Relaxed structures from a DFT study of Cu on Si's site near the interface of pseudomorphic Si0.75Ge0.25 on Si(001)

They can include metastable forms and reference structures, such as a clean host or a free molecule. Learned potentials proposed many of the starting structures, and made any amorphous part.

A periodic cell (CuGe30Si209, net moment 1 μB), relaxed in r2SCAN:
240
Lattice="12.174 0 0 0 12.174 0 0 0 32.9198" pbc="T T T"
Si 7.915 0.596 0.686
Si 11.564 1.851 0.691
Si 3.039 3.03 0.71
Si 6.681 4.284 0.69
Ge 10.344 5.472 0.714
Si 1.83 6.681 0.709
Si 5.47 7.922 0.706
Ge 9.122 9.131 0.712
Ge 0.63 10.306 0.689
Si 4.27 11.562 0.712
Ge 0.015 0.023 2.083
Si 3.662 1.212 2.077
Ge 7.312 2.44 2.081
Si 10.97 3.63 2.104
Si 2.409 4.847 2.061
Si 6.106 6.105 2.055
Si 9.75 7.306 2.117
Si 1.23 8.477 2.106
Si 4.856 9.735 2.084
Si 8.473 10.975 2.084
Ge 4.25 5.493 3.439
Si 7.912 6.707 3.436
Si 1.867 0.604 3.461
Si 5.473 1.794 3.459
Si 9.165 3.025 3.474
Si 0.605 4.27 3.458
Si 11.58 7.891 3.473
Si 3.04 9.13 3.463
Si 6.67 10.35 3.455
Ge 10.309 11.564 3.489
Ge 8.533 4.873 4.849
Si 3.612 7.315 4.839
Si 7.293 8.515 4.786
Si 10.972 9.708 4.823
Si 2.465 10.969 4.819
Si 6.091 12.172 4.835
Si 9.725 1.237 4.887
Ge 1.215 2.427 4.861
Ge 4.872 3.621 4.874
Si 0.005 6.074 4.851
Si 7.894 0.632 6.217
Si 10.383 5.461 6.245
Si 1.821 6.68 6.221
Ge 5.481 7.881 6.202
Ge 9.131 9.083 6.194
Ge 0.617 10.364 6.216
Si 4.262 11.609 6.191
Si 11.544 1.814 6.26
Si 3.033 3.042 6.278
Si 6.711 4.246 6.258
Si 0 0.019 7.642
Si 3.656 1.213 7.61
Si 7.31 2.428 7.612
Si 10.966 3.64 7.619
Si 2.43 4.873 7.614
Si 6.083 6.047 7.617
Si 9.719 7.251 7.603
Si 1.206 8.499 7.576
Ge 4.884 9.785 7.591
Ge 8.541 10.972 7.617
Si 1.837 0.621 8.985
Si 5.482 1.833 8.964
Si 9.144 3.014 8.979
Si 0.613 4.261 8.991
Si 4.263 5.44 8.978
Si 7.908 6.645 8.966
Ge 11.544 7.921 8.987
Ge 3.003 9.154 8.985
Si 6.708 10.35 8.999
Si 10.377 11.57 9.031
Si 1.26 2.45 10.348
Si 8.513 4.83 10.322
Ge 6.116 0.016 10.383
Si 9.738 1.212 10.376
Si 4.877 3.626 10.351
Si 0.008 6.078 10.356
Ge 3.652 7.277 10.378
Ge 7.306 8.492 10.37
Si 10.949 9.752 10.418
Si 2.381 10.984 10.381
Ge 11.608 1.802 11.75
Si 3.058 3.066 11.742
Si 6.714 4.237 11.701
Ge 10.322 5.504 11.734
Si 7.952 0.626 11.793
Si 1.792 6.678 11.751
Si 5.484 7.84 11.788
Si 9.121 9.147 11.783
Si 0.607 10.333 11.776
Ge 4.223 11.571 11.781
Si 7.338 2.467 13.123
Si 2.56 4.933 13.084
Si 5.998 5.965 13.095
Si 9.646 7.311 13.143
Si 1.229 8.502 13.125
Si 3.629 1.262 13.152
Ge 11.016 3.679 13.181
Ge 4.863 9.675 13.191
Si 8.52 10.964 13.156
Si 0.02 12.133 13.166
Si 1.848 0.564 14.518
Ge 5.471 1.922 14.544
Si 9.123 3.088 14.535
Si 0.761 4.297 14.508
Cu 4.265 5.497 14.535
Si 7.805 6.663 14.511
Ge 11.526 7.924 14.508
Si 6.709 10.366 14.549
Si 10.353 11.553 14.515
Si 3.022 9.015 14.576
Si 6.076 0.012 15.916
Ge 9.73 1.227 15.904
Ge 1.267 2.43 15.91
Si 8.502 4.891 15.908
Ge 0.035 6.069 15.93
Si 7.272 8.509 15.896
Si 10.934 9.76 15.918
Si 2.439 10.906 15.894
Si 4.884 3.803 15.962
Si 3.636 7.178 15.964
Si 7.882 0.602 17.296
Si 11.575 1.841 17.299
Si 3.099 3.075 17.309
Si 6.717 4.269 17.32
Si 10.327 5.467 17.284
Si 5.454 7.905 17.279
Si 9.107 9.118 17.263
Si 0.602 10.352 17.27
Si 4.25 11.557 17.265
Si 1.836 6.721 17.36
Si 0.003 0.004 18.641
Si 3.664 1.214 18.645
Si 9.736 7.306 18.638
Si 4.864 9.741 18.644
Si 8.509 10.944 18.64
Si 7.313 2.429 18.667
Si 10.95 3.656 18.655
Si 2.433 4.871 18.681
Si 6.095 6.102 18.661
Si 1.197 8.55 18.675
Si 1.829 0.613 20.004
Si 5.481 1.823 20.017
Si 9.135 3.037 20.024
Si 0.599 4.263 20.023
Si 4.268 5.484 20.022
Si 7.919 6.705 20.018
Si 11.549 7.922 20.018
Si 3.041 9.143 20.014
Si 6.689 10.348 20.01
Si 10.343 11.562 19.995
Si 6.09 0 21.376
Si 9.744 1.208 21.374
Si 1.214 2.433 21.372
Si 4.872 3.653 21.376
Si 8.523 4.871 21.373
Si 12.168 6.094 21.375
Si 3.65 7.313 21.374
Si 7.303 8.528 21.377
Si 10.944 9.747 21.375
Si 2.436 10.966 21.375
Si 7.916 0.607 22.735
Si 11.566 1.82 22.735
Si 3.041 3.046 22.73
Si 6.698 4.261 22.734
Si 10.346 5.48 22.736
Si 1.823 6.701 22.731
Si 5.477 7.917 22.734
Si 9.125 9.138 22.74
Si 0.605 10.352 22.729
Si 4.261 11.571 22.735
Si 3.652 1.222 24.093
Si 7.307 2.435 24.092
Si 10.957 3.651 24.092
Si 2.432 4.872 24.089
Si 6.086 6.089 24.092
Si 9.736 7.307 24.094
Si 1.214 8.526 24.091
Si 4.868 9.743 24.093
Si 8.519 10.96 24.102
Si 0 12.173 24.097
Si 4.259 5.479 25.449
Si 3.041 9.134 25.45
Si 1.826 0.611 25.453
Si 5.479 1.827 25.45
Si 9.132 3.042 25.453
Si 0.608 4.262 25.451
Si 7.912 6.695 25.453
Si 11.563 7.915 25.453
Si 6.692 10.349 25.457
Si 10.348 11.567 25.459
Si 6.083 0.001 26.814
Si 9.739 1.219 26.818
Si 1.218 2.438 26.813
Si 4.869 3.652 26.809
Si 8.519 4.867 26.812
Si 12.172 6.088 26.812
Si 3.65 7.306 26.806
Si 7.304 8.521 26.812
Si 10.956 9.739 26.815
Si 2.435 10.959 26.812
Si 7.909 0.608 28.173
Si 11.568 1.83 28.176
Si 3.046 3.045 28.171
Si 6.692 4.257 28.172
Si 10.345 5.474 28.171
Si 1.827 6.698 28.169
Si 5.477 7.909 28.166
Si 9.13 9.131 28.174
Si 0.611 10.349 28.171
Si 4.258 11.566 28.175
Si 0.005 0.001 29.53
Si 3.652 1.221 29.535
Si 7.298 2.431 29.535
Si 10.956 3.653 29.54
Si 2.437 4.872 29.529
Si 6.079 6.083 29.529
Si 9.733 7.3 29.528
Si 1.221 8.523 29.531
Si 4.872 9.734 29.524
Si 8.521 10.958 29.534
Si 1.828 0.608 30.895
Si 5.474 1.826 30.902
Si 9.125 3.038 30.893
Si 0.616 4.263 30.892
Si 4.256 5.478 30.899
Si 7.903 6.694 30.884
Si 11.564 7.906 30.879
Si 3.054 9.123 30.89
Si 6.692 10.347 30.889
Si 10.352 11.571 30.887
Si 8.495 4.865 32.239
Si 0.019 6.095 32.246
Si 7.276 8.513 32.243
Si 10.954 9.733 32.221
Si 2.473 10.958 32.24
Si 9.743 1.216 32.259
Si 1.22 2.436 32.255
Si 4.858 3.652 32.264
Si 3.65 7.302 32.267
Si 6.087 12.169 32.258

A periodic cell (CuGe30Si209, charge +1), relaxed in r2SCAN:
240
Lattice="12.174 0 0 0 12.174 0 0 0 32.9198" pbc="T T T"
Si 7.915 0.597 0.684
Si 11.564 1.852 0.689
Si 3.039 3.03 0.709
Si 6.681 4.285 0.689
Ge 10.344 5.473 0.71
Si 1.83 6.682 0.707
Si 5.47 7.923 0.705
Ge 9.122 9.132 0.709
Ge 0.63 10.306 0.687
Si 4.27 11.563 0.712
Ge 0.015 0.024 2.08
Si 3.661 1.213 2.076
Ge 7.311 2.441 2.078
Si 10.97 3.632 2.099
Si 2.408 4.848 2.059
Si 6.106 6.107 2.053
Si 9.75 7.307 2.113
Si 1.23 8.479 2.103
Si 4.857 9.736 2.083
Si 8.473 10.976 2.08
Ge 4.25 5.494 3.435
Si 7.912 6.709 3.432
Si 1.865 0.606 3.459
Si 5.473 1.796 3.456
Si 9.165 3.028 3.468
Si 0.604 4.271 3.453
Si 11.58 7.892 3.468
Si 3.039 9.132 3.46
Si 6.672 10.351 3.453
Ge 10.309 11.566 3.484
Si 6.093 0 4.831
Ge 8.533 4.875 4.842
Si 0.005 6.075 4.846
Si 3.612 7.317 4.835
Si 7.297 8.517 4.783
Si 10.972 9.709 4.816
Si 2.464 10.971 4.816
Si 9.726 1.24 4.88
Ge 1.212 2.429 4.858
Ge 4.871 3.623 4.869
Si 7.897 0.637 6.209
Si 10.383 5.462 6.238
Si 1.821 6.682 6.215
Ge 5.481 7.882 6.195
Ge 9.135 9.084 6.191
Ge 0.613 10.366 6.209
Si 4.262 11.612 6.185
Si 11.541 1.816 6.257
Si 3.032 3.043 6.272
Si 6.712 4.248 6.252
Si 12.17 0.019 7.636
Si 3.656 1.215 7.605
Si 7.312 2.431 7.605
Si 10.959 3.643 7.617
Si 2.428 4.874 7.607
Si 6.086 6.05 7.61
Si 9.728 7.251 7.599
Si 1.204 8.502 7.568
Ge 4.886 9.788 7.583
Ge 8.547 10.979 7.606
Si 1.835 0.614 8.974
Si 5.484 1.835 8.955
Si 9.138 3.02 8.982
Si 0.612 4.261 8.983
Si 4.263 5.442 8.968
Si 7.912 6.649 8.958
Ge 11.552 7.92 8.99
Ge 3.002 9.159 8.973
Si 6.712 10.364 8.982
Si 10.377 11.572 9.03
Si 1.246 2.44 10.329
Si 4.876 3.628 10.34
Si 8.504 4.84 10.327
Ge 7.325 8.511 10.344
Ge 6.118 0.023 10.376
Si 9.732 1.216 10.375
Si 0.019 6.072 10.36
Ge 3.654 7.282 10.363
Si 10.955 9.752 10.417
Si 2.38 10.983 10.377
Ge 11.607 1.795 11.747
Si 3.054 3.033 11.712
Si 6.692 4.259 11.711
Ge 10.325 5.506 11.735
Si 5.494 7.885 11.747
Si 7.945 0.639 11.793
Si 1.817 6.664 11.757
Si 9.123 9.156 11.78
Si 0.614 10.324 11.777
Ge 4.225 11.575 11.769
Si 3.622 1.253 13.149
Si 7.33 2.488 13.126
Si 2.57 4.876 13.066
Si 5.983 6.036 13.069
Si 9.642 7.316 13.138
Si 1.235 8.486 13.126
Ge 11.019 3.675 13.175
Ge 4.871 9.69 13.182
Si 8.52 10.976 13.154
Si 0.02 12.125 13.165
Si 1.85 0.54 14.518
Ge 5.451 1.949 14.534
Si 9.123 3.095 14.537
Si 0.771 4.276 14.514
Cu 4.27 5.484 14.522
Si 7.794 6.684 14.515
Ge 11.526 7.917 14.509
Si 6.707 10.389 14.547
Si 10.353 11.553 14.516
Si 3.045 8.987 14.561
Si 6.066 0.035 15.922
Ge 9.723 1.228 15.904
Ge 1.258 2.403 15.917
Si 8.489 4.9 15.903
Ge 0.04 6.057 15.926
Si 7.281 8.534 15.901
Si 10.939 9.759 15.917
Si 2.449 10.88 15.899
Si 4.817 3.798 16.005
Si 3.698 7.175 15.994
Si 7.877 0.61 17.298
Si 11.565 1.832 17.306
Si 3.065 3.045 17.347
Si 6.697 4.285 17.314
Si 10.324 5.466 17.282
Si 1.856 6.696 17.349
Si 5.487 7.924 17.308
Si 9.117 9.125 17.269
Si 0.608 10.341 17.27
Si 4.25 11.555 17.268
Si 9.739 7.305 18.639
Si 8.509 10.949 18.643
Si 0.003 12.169 18.645
Si 3.658 1.193 18.67
Si 7.299 2.436 18.664
Si 10.945 3.654 18.656
Si 2.426 4.862 18.702
Si 6.101 6.104 18.681
Si 1.212 8.537 18.669
Si 4.868 9.752 18.663
Si 1.819 0.603 20.018
Si 5.479 1.821 20.025
Si 9.126 3.04 20.021
Si 0.587 4.26 20.034
Si 4.268 5.482 20.033
Si 7.93 6.704 20.028
Si 11.558 7.914 20.014
Si 3.042 9.139 20.021
Si 6.696 10.35 20.021
Si 10.343 11.56 19.998
Si 6.092 -0.001 21.386
Si 9.74 1.208 21.373
Si 1.21 2.43 21.38
Si 4.87 3.65 21.385
Si 8.525 4.869 21.382
Si 12.164 6.093 21.384
Si 3.651 7.311 21.383
Si 7.306 8.526 21.384
Si 10.948 9.742 21.373
Si 2.433 10.959 21.385
Si 7.918 0.605 22.74
Si 11.56 1.82 22.738
Si 3.038 3.043 22.736
Si 6.699 4.259 22.74
Si 10.346 5.478 22.745
Si 1.822 6.699 22.738
Si 5.479 7.915 22.739
Si 9.131 9.135 22.743
Si 0.602 10.347 22.735
Si 4.261 11.568 22.739
Si 3.65 1.22 24.097
Si 7.308 2.433 24.098
Si 10.956 3.649 24.099
Si 2.431 4.87 24.095
Si 6.086 6.087 24.097
Si 9.736 7.305 24.101
Si 1.212 8.523 24.097
Si 4.869 9.741 24.097
Si 8.522 10.958 24.105
Si 12.171 12.171 24.1
Si 1.824 0.61 25.455
Si 5.479 1.825 25.453
Si 9.131 3.041 25.458
Si 0.608 4.261 25.456
Si 4.259 5.477 25.452
Si 7.912 6.694 25.458
Si 11.563 7.913 25.458
Si 3.041 9.133 25.453
Si 6.694 10.347 25.458
Si 10.348 11.565 25.463
Si 6.084 0 26.815
Si 9.739 1.218 26.822
Si 1.218 2.436 26.816
Si 4.869 3.651 26.811
Si 8.519 4.866 26.816
Si 12.172 6.086 26.817
Si 3.65 7.305 26.809
Si 7.304 8.52 26.816
Si 10.956 9.738 26.819
Si 2.435 10.958 26.813
Si 7.909 0.607 28.175
Si 11.568 1.829 28.178
Si 3.046 3.044 28.172
Si 6.692 4.257 28.174
Si 10.345 5.473 28.174
Si 1.827 6.697 28.171
Si 5.477 7.909 28.168
Si 9.129 9.13 28.176
Si 0.612 10.348 28.173
Si 4.258 11.566 28.175
Si 0.005 0.001 29.532
Si 3.652 1.22 29.536
Si 7.298 2.431 29.536
Si 10.956 3.652 29.541
Si 2.437 4.872 29.53
Si 6.078 6.083 29.53
Si 9.733 7.299 29.529
Si 1.222 8.523 29.532
Si 4.872 9.734 29.525
Si 8.52 10.958 29.535
Si 1.829 0.609 30.895
Si 5.474 1.826 30.903
Si 9.124 3.038 30.893
Si 0.617 4.264 30.892
Si 4.256 5.478 30.899
Si 7.902 6.694 30.884
Si 11.565 7.906 30.879
Si 3.054 9.124 30.89
Si 6.691 10.347 30.889
Si 10.352 11.572 30.887
Si 8.495 4.865 32.238
Si 0.019 6.096 32.245
Si 7.275 8.513 32.242
Si 10.954 9.734 32.22
Si 2.473 10.959 32.239
Si 9.742 1.216 32.258
Si 1.221 2.437 32.254
Si 4.857 3.652 32.264
Si 3.65 7.302 32.266
Si 6.086 12.169 32.257

A periodic cell (CuGe30Si209, charge +2, net moment 1 μB), relaxed in r2SCAN:
240
Lattice="12.174 0 0 0 12.174 0 0 0 32.9198" pbc="T T T"
Si 7.915 0.595 0.683
Si 11.565 1.85 0.687
Si 3.04 3.028 0.708
Si 6.682 4.282 0.687
Ge 10.346 5.47 0.709
Si 1.831 6.679 0.705
Si 5.47 7.921 0.704
Ge 9.123 9.129 0.708
Ge 0.631 10.304 0.685
Si 4.271 11.56 0.711
Ge 0.013 0.022 2.079
Si 3.659 1.211 2.076
Ge 7.31 2.439 2.079
Si 10.969 3.63 2.1
Si 2.408 4.847 2.059
Si 6.105 6.105 2.053
Si 9.75 7.306 2.113
Si 1.23 8.477 2.102
Si 4.856 9.735 2.082
Si 8.472 10.974 2.08
Ge 4.252 5.49 3.435
Si 7.914 6.705 3.432
Si 1.865 0.602 3.458
Si 5.473 1.792 3.455
Si 9.166 3.022 3.469
Si 0.606 4.267 3.454
Si 11.582 7.887 3.468
Si 3.04 9.128 3.459
Si 6.672 10.347 3.453
Ge 10.309 11.562 3.483
Ge 8.532 4.872 4.844
Si 0.005 6.072 4.847
Si 3.612 7.314 4.836
Si 7.296 8.514 4.784
Si 10.97 9.706 4.817
Si 2.462 10.966 4.816
Si 6.09 12.171 4.832
Si 9.723 1.235 4.883
Ge 1.21 2.426 4.859
Ge 4.87 3.62 4.871
Si 7.895 0.631 6.212
Si 10.384 5.457 6.24
Si 1.822 6.677 6.218
Ge 5.483 7.877 6.196
Ge 9.136 9.079 6.194
Ge 0.614 10.361 6.211
Si 4.261 11.607 6.187
Si 11.54 1.812 6.259
Si 3.032 3.038 6.273
Si 6.713 4.243 6.253
Si 12.167 0.015 7.637
Si 3.654 1.211 7.608
Si 7.31 2.428 7.609
Si 10.958 3.64 7.621
Si 2.428 4.869 7.61
Si 6.085 6.046 7.612
Si 9.727 7.246 7.602
Si 1.204 8.497 7.571
Ge 4.883 9.783 7.586
Ge 8.544 10.972 7.611
Si 1.835 0.609 8.976
Si 5.484 1.832 8.958
Si 9.136 3.017 8.986
Si 0.612 4.256 8.986
Si 4.263 5.437 8.971
Si 7.911 6.644 8.963
Ge 11.552 7.915 8.995
Ge 3.002 9.153 8.979
Si 6.709 10.356 8.989
Si 10.377 11.567 9.031
Si 1.243 2.435 10.331
Si 4.874 3.625 10.345
Si 8.502 4.838 10.334
Ge 6.115 0.02 10.378
Si 9.731 1.211 10.376
Si 0.018 6.066 10.363
Ge 3.653 7.274 10.369
Ge 7.322 8.503 10.354
Si 10.953 9.749 10.418
Si 2.377 10.978 10.38
Ge 11.606 1.791 11.748
Si 3.052 3.028 11.714
Si 6.687 4.254 11.719
Ge 10.324 5.504 11.739
Si 7.946 0.633 11.793
Si 1.816 6.66 11.764
Si 5.487 7.878 11.76
Si 9.123 9.153 11.784
Si 0.612 10.321 11.779
Ge 4.225 11.572 11.769
Si 3.619 1.249 13.149
Si 7.331 2.48 13.126
Si 2.561 4.866 13.071
Si 5.995 6.033 13.087
Si 9.648 7.316 13.14
Si 1.234 8.485 13.129
Ge 11.014 3.671 13.175
Ge 4.87 9.692 13.185
Si 8.52 10.974 13.156
Si 0.017 12.123 13.165
Si 1.848 0.542 14.517
Ge 5.455 1.938 14.531
Si 9.121 3.093 14.538
Si 0.761 4.273 14.514
Cu 4.254 5.493 14.523
Si 7.805 6.688 14.521
Ge 11.528 7.919 14.512
Si 6.71 10.387 14.548
Si 10.353 11.554 14.518
Si 3.043 8.998 14.562
Si 6.068 0.031 15.922
Ge 9.724 1.228 15.904
Ge 1.255 2.404 15.915
Si 8.495 4.9 15.902
Ge 0.041 6.059 15.925
Si 7.286 8.537 15.903
Si 10.94 9.761 15.918
Si 2.448 10.887 15.901
Si 4.827 3.793 15.987
Si 3.703 7.191 15.989
Si 7.879 0.612 17.297
Si 11.565 1.833 17.305
Si 3.067 3.054 17.334
Si 6.699 4.292 17.307
Si 10.327 5.468 17.283
Si 1.86 6.699 17.343
Si 5.492 7.93 17.308
Si 9.121 9.129 17.271
Si 0.609 10.345 17.27
Si 4.252 11.558 17.267
Si 9.74 7.308 18.639
Si 8.51 10.953 18.644
Si 0.003 12.173 18.644
Si 3.661 1.201 18.663
Si 7.298 2.44 18.659
Si 10.946 3.657 18.655
Si 2.43 4.867 18.696
Si 6.1 6.108 18.678
Si 1.214 8.541 18.665
Si 4.869 9.757 18.663
Si 1.822 0.61 20.013
Si 5.48 1.828 20.021
Si 9.127 3.046 20.018
Si 0.591 4.264 20.03
Si 4.27 5.486 20.03
Si 7.93 6.708 20.026
Si 11.561 7.917 20.011
Si 3.045 9.142 20.018
Si 6.698 10.355 20.02
Si 10.345 11.565 19.998
Si 6.091 0.005 21.383
Si 9.739 1.213 21.371
Si 1.211 2.435 21.378
Si 4.87 3.655 21.383
Si 8.524 4.873 21.38
Si 12.166 6.097 21.381
Si 3.651 7.315 21.381
Si 7.306 8.531 21.383
Si 10.949 9.746 21.371
Si 2.434 10.965 21.382
Si 7.919 0.61 22.738
Si 11.562 1.825 22.736
Si 3.04 3.048 22.735
Si 6.699 4.263 22.739
Si 10.347 5.482 22.743
Si 1.824 6.703 22.736
Si 5.48 7.919 22.738
Si 9.132 9.138 22.74
Si 0.604 10.352 22.732
Si 4.263 11.572 22.737
Si 12.17 0.002 24.098
Si 3.649 1.224 24.096
Si 7.307 2.437 24.097
Si 10.956 3.654 24.097
Si 2.431 4.875 24.094
Si 6.086 6.091 24.096
Si 9.736 7.309 24.099
Si 1.212 8.528 24.096
Si 4.869 9.745 24.096
Si 8.521 10.962 24.103
Si 1.825 0.612 25.454
Si 5.479 1.827 25.453
Si 9.132 3.043 25.457
Si 0.609 4.264 25.455
Si 4.26 5.48 25.451
Si 7.913 6.697 25.456
Si 11.564 7.916 25.456
Si 3.042 9.136 25.452
Si 6.695 10.35 25.457
Si 10.349 11.568 25.461
Si 6.082 0.003 26.815
Si 9.738 1.222 26.821
Si 1.216 2.44 26.815
Si 4.868 3.655 26.811
Si 8.518 4.87 26.815
Si 12.171 6.09 26.816
Si 3.649 7.308 26.808
Si 7.303 8.524 26.815
Si 10.955 9.742 26.818
Si 2.433 10.962 26.813
Si 7.909 0.609 28.174
Si 11.568 1.83 28.177
Si 3.047 3.045 28.172
Si 6.693 4.258 28.173
Si 10.346 5.475 28.173
Si 1.828 6.698 28.17
Si 5.478 7.91 28.167
Si 9.13 9.132 28.175
Si 0.612 10.349 28.172
Si 4.259 11.567 28.175
Si 0.004 0.003 29.531
Si 3.651 1.222 29.535
Si 7.297 2.433 29.535
Si 10.955 3.655 29.54
Si 2.436 4.874 29.529
Si 6.077 6.085 29.529
Si 9.732 7.302 29.529
Si 1.22 8.525 29.531
Si 4.87 9.736 29.524
Si 8.519 10.96 29.534
Si 1.829 0.608 30.894
Si 5.475 1.825 30.901
Si 9.125 3.038 30.892
Si 0.618 4.262 30.89
Si 4.257 5.477 30.898
Si 7.903 6.694 30.883
Si 11.565 7.905 30.878
Si 3.055 9.123 30.889
Si 6.691 10.347 30.888
Si 10.352 11.571 30.885
Si 8.494 4.865 32.238
Si 0.018 6.095 32.244
Si 7.274 8.513 32.241
Si 10.952 9.734 32.219
Si 2.472 10.959 32.238
Si 9.741 1.217 32.257
Si 1.22 2.437 32.254
Si 4.856 3.652 32.263
Si 3.649 7.302 32.265
Si 6.085 12.17 32.257
